First-principles data

| Compound | Case | Theory | Remark | Result |
|---|---|---|---|---|
| H-terminated Si0.5Ge0.5(100)-(2×1) with one H per dimer atom | etch step (*Ge)2(*SiH)GeH + OH(g) → (*Ge)2(*SiH)Ge• + H2O(g) (OH• taking H), cell area 1.22 nm² | RPBE//r2SCAN+rVV10 | not checked against measurements; one random arrangement of the alloy | ΣE(isolated products) − ΣE(isolated reactants) -2.22 eV; energy change on forming the adsorbed products from the separated reactants -2.13 eV; desorption energy E_des of the volatile product -0.09 eV |
| the reaction C2H5* + O* → CH3CH* + OH* on Co(0001) | - | RPBE//rev-vdW-DF2 | not checked against measurements | reaction energy for separately adsorbed reactants and products 0.08 eV |
| SiHF2* → SiHF* + F* on Mo(321) | - | rev-vdW-DF2 | not checked against measurements | reaction energy for separately adsorbed reactants and products -0.65 eV |
| Hf2Si2O5N2 in non-crystalline form | reaction Hf-N + NH3 → Hf-NH2 + H-N of one molecule with one Hf-N bond, attack at the Hf of one HfO4N2 unit, 2.38 Å bond taken as typical, leaving N attached to 2 Si and 2 Hf at 94°, 96° and 141° to this bond | rev-vdW-DF2 on r2SCAN+rVV10 geometries | the same calculation in r2SCAN+rVV10 missed its lab check on reaction energies; a learned potential made the glass; other bonds change too; the search is unsure in glasses with a metal | overall reaction energy from the free gas molecule and guest-free glass to the product (negative if downhill) 1.00 eV |
| CH3CNHCH* → CH3CNHC* + H* on Ru(10-15) | - | rev-vdW-DF2 | not checked against measurements | reaction energy for separately adsorbed reactants and products -0.71 eV |
| surface reaction CH3CNCH3(ads) → CH3NCCH2(ads) + H(ads) on ScSi(010) with mixed Sc/Si termination (c < a < b) | - | RPBE//rev-vdW-DF2 | not checked against measurements; the program warned about an electronic state | reaction energy for separately adsorbed reactants and products 0.05 eV |
| Cu(111) whose terrace holds 1.1 Cl atoms per nm² | etch step *CuCl + *Cl → CuCl2(g) (the Cu is an adatom, and takes Cl from the terrace), 0.88 nm² supercell | RPBE//r2SCAN+rVV10 | not checked against measurements; the open-shell product is less sure | reaction energy with the separated products as the final state 1.57 eV; ΔE_des of the gaseous product 1.85 eV |
| SiCl2I* → SiClI* + Cl* step on the Si-terminated IrSi(011) slab (axes b < a < c) | - | r2SCAN+rVV10//rev-vdW-DF2 | not checked against measurements | reaction energy for separately adsorbed reactants and products -0.85 eV |
| CNC(CH3)NCHO* → CNC(CH3)NCO* + H* on Ir(111) | - | r2SCAN+rVV10//rev-vdW-DF2 | not checked against measurements | reaction energy for separately adsorbed reactants and products -0.24 eV |
| a-HfO2 (6.7 OH/nm²) | reaction O-H* + HfCl4 → O-HfCl3* + HCl at a full inhibitor layer of 2,2,6,6-tetramethyl-3,5-heptanedione (enol) (bound by Hthd + OH* → C11H19O2* + H2O; 1.7 per nm²), surface cell area 1.19 nm² | rev-vdW-DF2//r2SCAN+rVV10 | not checked against measurements; a surface atom is drawn up, over an unknown barrier; one patch of a glass that a learned potential made | ΔE_r for non-interacting reactants going to non-interacting products 0.83 eV |
| pristine TiN(100) | reaction Mo(NtBu)2(NMe2)2 → Mo(NtBu)2(NMe2)* + NMe2* (Mo(NtBu)2(NMe2)2 = bis(tert-butylimido)bis(dimethylamido)molybdenum) at a full inhibitor layer of trimethoxy(propyl)silane (bound by Si(nPr)(OMe)3 → SiC5H13O2* + CH3O*; 1.7 per nm²), less one molecule per cell,, surface cell area 1.78 nm² | r2SCAN+rVV10 | not checked against measurements | reaction energy before product desorption, relative to the separated reactants -1.79 eV |
| transfer of one hydrogen atom from adsorbed AlH(N(CH3)3) to the Al/Co-terminated CoAl(110) surface (leaving adsorbed Al(N(CH3)3)) | - | r2SCAN+rVV10//rev-vdW-DF2 | this method puts whole depositions too far uphill; the slab's lower magnetic state isn't used | reaction energy for separately adsorbed reactants and products -0.23 eV |
| a-Al2O3 (7.2 OH/nm²) | reaction [C5H9O2]* + MoO2Cl2 → Cl* + [C5H9O2]MoO2Cl* at a full inhibitor layer of pivalic acid (bound by tBuCOOH + OH* → C5H9O2* + H2O; 3.6 per nm²), surface cell area 1.11 nm² | r2SCAN+rVV10 | not checked against measurements; one patch of a glass that a learned potential made; the slab has a lower form | reaction energy before product desorption, relative to the separated reactants 0.73 eV |
| Si(111) with one H bonded to every outermost Si atom | etch step (*Si)SiCl3 + Cl(g) → *Si• + SiCl4(g) (Cl• breaking the last Si-Si back bond; once the site has reacted with 2 HCl), 1.15 nm² supercell | rev-vdW-DF2//r2SCAN+rVV10 | not checked against measurements; its electronic state is in doubt; the path was followed in a higher electronic state; without the halogen atom's spin-orbit coupling | energy of the adsorbed product state with respect to the separated reactants -2.96 eV |
| cleavage of chlorine from surface-bound SiH2Cl2, with SiH2Cl and Cl both staying adsorbed, on NbSi2(10-12) terminated by silicon | - | optB88-vdW//rev-vdW-DF2 | not checked against measurements | reaction energy for separately adsorbed reactants and products -0.64 eV |
| bare NiSi(010) surface, indexed in Pnma with b as the shortest axis | reaction BuSH → SBu* + H* (by S-H scission; BuSH = butanethiol), surface cell area 1.13 nm² | rev-vdW-DF2//r2SCAN+rVV10 | not checked against measurements; the slab has a lower form | reaction energy before product desorption, relative to the separated reactants -2.16 eV |
| reaction Al(C2H5)2(acac)* → Al(C2H5)(acac)* + C2H5* on Al-terminated θ-CuAl2(001) | acac: acetylacetonate | RPBE//rev-vdW-DF2 | this method puts whole depositions too far uphill | reaction energy for separately adsorbed reactants and products -0.41 eV |
| β-Si3N4(0001) with 6.0 NH2 and 6.0 NH per nm² | reaction N-SiH2(NEt2)* + N → N-SiH(NEt2)* + NH (hydrogen abstraction by a radical; following N-H* + SiH2(NEt2)2 → N-SiH2(NEt2)* + HNEt2; the grafted Si is bonded to one NH of the surface), 1.50 nm² cell | rev-vdW-DF2//r2SCAN+rVV10 | not checked against measurements | final-state energy with the by-product desorbed, referenced to the isolated reactants 0.18 eV; pre-desorption reaction energy E_rxn (vs. separated reactants) -0.20 eV; volatile by-product desorption energy 0.38 eV |
| the reaction CH3NHCH2* → CH3NHCH* + H* on Ni(111) | - | optB88-vdW//rev-vdW-DF2 | not checked against measurements | reaction energy for separately adsorbed reactants and products -0.01 eV |
| the reaction SiF* → F* + Si* on Ru/Si-terminated CsCl-type RuSi(110) | - | rev-vdW-DF2 | not checked against measurements | reaction energy for separately adsorbed reactants and products 0.93 eV |
| SiCl* + H* → HCl* + Si* on the silicon-terminated (112) surface of tetragonal MoSi2 | - | r2SCAN+rVV10//rev-vdW-DF2 | not checked against measurements; the surface itself rearranges | reaction energy for separately adsorbed reactants and products 1.39 eV |
| clean Si(001)-2×1 | reaction 2 As (top layer) → As2(g) + a dimer vacancy (desorption of a group V dimer) at the two atoms of one dimer (bare As and bare As), 2.36 nm² cell | RPBE//r2SCAN+rVV10 | not checked against measurements; its electronic state is in doubt | energy change of reaction, final state = separated products 4.25 eV |
| cyclo[CH(SiCl3)CHCHCHCH]* dissociation to (Cp)* and SiCl3* over Si-terminated C49 TiSi2(021) (indexed with a < c < b) | - | RPBE//rev-vdW-DF2 | not checked against measurements | reaction energy for separately adsorbed reactants and products -0.10 eV |
| reaction CH2C(O)CHC(CH2)O* + O* → CH2C(O)CHC(CH)O* + OH* on the Rh(111) surface | - | rev-vdW-DF2 | not checked against measurements | reaction energy for separately adsorbed reactants and products 0.83 eV |
| hydrogen-covered (0001) face of 4H-SiC with bilayer-high surface steps | reaction H* + H* → H2(g) (recombinative desorption) at two neighbouring atoms of a step's edge (C-H and C-H), 2.62 nm² supercell | ωB97M-V//r2SCAN+rVV10 | not checked against measurements; its electronic state is in doubt | reaction energy ΔE before by-product desorption, products adsorbed 4.58 eV; energy of desorption of the gaseous product 0.07 eV |
| otherwise bare AlN(11-20) | reaction H* + H* → H2(g) (recombinative desorption) at two bonded surface atoms (Al-H and N-H), 1.07 nm² supercell | HSE06-D3(BJ)//r2SCAN+rVV10 | not checked against measurements | energy change of reaction, final state = separated products 0.99 eV; reaction energy ΔE before by-product desorption, products adsorbed 0.72 eV; energy of desorption of the gaseous product 0.27 eV |
| the reaction CO* → C* + O* on Al/Ni-terminated NiAl(110) precovered with 8.5 CO per nm² | 0.94 nm² cell | rev-vdW-DF2 | not checked against measurements; the surface itself rearranges | reaction energy for separately adsorbed reactants and products -0.08 eV |
| dried amorphous SiO2, with strained, exposed Si and 1.4 free OH per nm² | reaction PCl3 → PCl2* + Cl* (opening one of the surface's Si-O bonds), 1.45 nm² cell | optB88-vdW//r2SCAN+rVV10 | not checked against measurements; one patch of a glass that a learned potential made; the slab has a lower form | reaction energy before product desorption, relative to the separated reactants -1.60 eV |
| otherwise H-terminated Ge(110) | reaction SiH2(g) → SiH2* (addition to dangling bonds; the Si atom bridges the two sites) at two bonded surface atoms (bare Ge and bare Ge), 1.36 nm² supercell | r2SCAN+rVV10 | not checked against measurements; a structure isn't fully relaxed | reaction energy with the separated reactants as the zero of energy, to the product -2.88 eV |
| Si27C18O45H54 model of organosilicate glass (SiCOH) with a methyl-to-silicon ratio of 2:3 | reaction Si-O + H2S → Si-SH + H-O of one molecule with one Si-O bond, scission of one 1.63 Å bond chosen for its low-lying transition state, with 3 O and 1 C around the attacked silicon and 2 Si subtending 140° at the leaving oxygen | rev-vdW-DF2 on r2SCAN+rVV10 geometries | the same calculation in r2SCAN+rVV10 missed its lab check on reaction energies; the glass is a bond-switching model | overall reaction energy from the free gas molecule and guest-free glass to the product (negative if downhill) 0.15 eV |
| SiHCl2* → SiHCl* + Cl* step on the Si-terminated PtSi(011) slab (axes b < a < c) | - | RPBE//rev-vdW-DF2 | not checked against measurements | reaction energy for separately adsorbed reactants and products -0.20 eV |
| amorphous SiO2 with one OH group per six Si atoms (Si36O75H6 model) | reaction Si-OH + HCl → Si-Cl + H2O of one molecule with one Si-OH bond, breaking one 1.62 Å bond picked to give a low-energy product, where the target Si has 4 bonds to O and the outgoing O has 1 to H and 1 to Si, meeting at 124° | r2SCAN+rVV10 | this method missed its lab check on reaction energies; the glass is a bond-switching model | ΔE_rxn (vs. free molecule + empty glass, by-product removed to the gas phase, negative = favourable) 0.14 eV |